DFT results

According to HSE06, HgZn4Te5 (I-4m2, No. 119) (4 GPa) has a change in volume of -7.077 %.

At the PBEsol level, indium monobismuthide (P4/nmm, No. 129) (applied [100]–[001] shear of +0.75%) shows a density of states within about 0.2 eV of the Fermi level of 0.270 states/eV per atom, a mean Fermi velocity of 6.627 10⁵ m/s, an energy relative to the unstrained cell of 0.162 meV/atom and a shear stress of 0.234 GPa.

At the PBEsol level, KNa2Ag3SbP (R3m) shows a formation energy of -0.28 eV per atom.

At the mBJ level, Ba2HfPtO6 (Fm-3m, No. 225) (remark: doubtful) shows a hole mass (harmonic mean over directions) of 2.308 m_e.

At the GFN1-xTB (tight binding) level, GeSi5N8 (F-43m) (+0.8% uniaxial strain along [111]) shows a volume of 9.3 Å³ per atom.

At the PBEsol+DMFT level, Mn2Co (P-3m1, No. 164) shows a largest lasting moment of a d shell in the paramagnet of 2.770 μB and a largest instantaneous moment of a d shell of 3.150 μB.

At the TPSS level, Ti2Pt2GeSi (P-4m2, No. 115) ((001) biaxial strain, ε = -1.2%) shows a volume of 17.0 Å³ per atom.

At the PET-OMAD-S+D3(BJ) (machine-learned potential) level, SnInAsSe (P3m1, No. 156) shows a lowest optical phonon at the zone centre (negative if imaginary) of 37.79 cm⁻¹.

At the r²SCAN level, HfZr5C (Cm) shows a mean distance from Hf to its nearest neighbour of 2.246 Å and a mean distance from Zr to its nearest neighbour of 2.282 Å.

According to HISS, RuCo2Ni2 (R-3m, No. 166) ((0001) biaxial strain, ε = -0.8%) has a density of states within about 0.2 eV of the Fermi level of 0.422 states/eV per atom, a spin polarisation near the Fermi level of -41.49 % and a largest spin moment on one atom of 1.846 μB.

According to HSE06, CsKAg2ZrS4 (P2, No. 3) (+2.4% equibiaxial strain in (010), other strain components zero) has a computed band gap of 2.80 eV.

According to MACE-MPA-0 (machine-learned potential), SrMg4S2O3 (Cm) has a bulk modulus of 64 GPa.